DFT results

At the r2SCAN meta-GGA level, InGa₅PAs₅ [Pm] shows a computed largest gap near EF of 0.889 eV and a computed ε(lowest unoccupied) − ε(highest occupied) of 0.889 eV. According to HISS, As incorporated on the S sublattice (next to 1 Mg and 3 Zn) in MgZn₂S₂Se [Cm] (substituted fraction x = 1/12) has a computed largest gap near EF of 1.939 eV, a computed ε(lowest unoccupied) − ε(highest occupied) of 1.408 eV, a net spin magnetic moment per cell of 1 μ_B and a largest local magnetic moment (spin contribution) of 0.363 μ_B. At the BEEF-vdW level, Lu substituting for V in YVO4 [I41/amd] (1 in 6) shows a computed largest gap near EF of 1.845 eV and a computed ε(lowest unoccupied) − ε(highest occupied) of 0.641 eV. Experimentally, undoped YVO4 (I41/amd) has a band gap of 3.7 eV (phosphor host, Eu activated). At the HSE12s level, a two-dimensional crystal of YInI₆ shows a computed largest gap near EF of 2.778 eV and a computed ε(lowest unoccupied) − ε(highest occupied) of 2.778 eV. According to r2SCAN+rVV10, Rb incorporated on the Ba sublattice (6-fold site) in palmierite-type Ba₃V₂O₈ (substituted fraction x = 1/6) has a computed largest gap near EF of 3.992 eV and a computed ε(lowest unoccupied) − ε(highest occupied) of 0.000 eV. Measurements on undoped Ba3V2O8 (rhombohedral, R-3m) find an optical gap of 4.0 eV (fundamental absorption boundary, optical absorption). At the DD-r2SCANH level, Pb incorporated on the Bi sublattice in LuBi₂O₄At [P4/mmm] (substituted fraction x = 1/8) shows a computed largest gap near EF of 1.474 eV and a computed ε(lowest unoccupied) − ε(highest occupied) of 0.000 eV. At the DFT (PBEsol) level, a neutral Ga-on-In antisite (site 4 of 4) in In4GaAl3N8 [Pm] (32-atom cell) shows a computed largest gap near EF of 1.039 eV and a computed ε(lowest unoccupied) − ε(highest occupied) of 1.039 eV. At the HSE06 hybrid DFT level, Ta incorporated on the In sublattice in thortveitite-type In₂Ge₂O₇ [C2/m] (25% Ta substitution) shows a computed largest gap near EF of 2.983 eV and a computed ε(lowest unoccupied) − ε(highest occupied) of 1.000 eV. In experiments on undoped In2Ge2O7 (C2/m), the band gap is 4.43 eV.